Calculated properties

| Formula | Case | Theory | Remark | E(+2/0) − E_V, with E_V of amorphous InGa3Zn2O8 [eV] |
|---|---|---|---|---|
| oxygen vacancy near the a-Al2O3/a-InGa3Zn2O8 interface | 3.0 Å into the amorphous Al2O3 from interface 1, at a site bonded to 3 Al | HISS | one site in one model; a nearby site is lower; a lower state of another sort isn't counted; a lower structure may be missing; the same calculation in HSE06 missed its lab check | 3.53 |